{"compound": "amorphous HfO2 between TiN(001) electrodes with 5.2 more O per nm²", "system": "Hf atom (bonded to 7 O at 2.02 to 2.54 Å; 3.4 Å into the amorphous HfO2 from the electrode's outer plane) in a stack", "method": "LAK ΔSCF on r2SCAN geometries", "remark": "atoms' shifts narrowly missed their lab check; one small model of the interface; the stack has a lower, rebuilt form; the shift's zero is unsure by a few tenths of an eV; the frozen core made Hf's shifts 21% too large in test molecules", "Hf 4f core-level shift with respect to the mean binding energy in a-HfO2 3–5.5 Å from the metal [eV]": 0.08}
{"compound": "monoclinic hafnium oxide", "space_group": "P2_1/c, no. 14", "system": "Cu_Hf, charge -3, atom: Hf with 7 O at 1.95 to 2.32 Å, 3.4 Å from the defect", "method": "HSE06 ΔSCF on r2SCAN geometries", "remark": "such values missed their lab check, which had only other elements; the frozen core may make Hf's shifts 10 to 20% too large", "Hf 4f binding energy shift with respect to the pristine bulk [eV]": -0.99}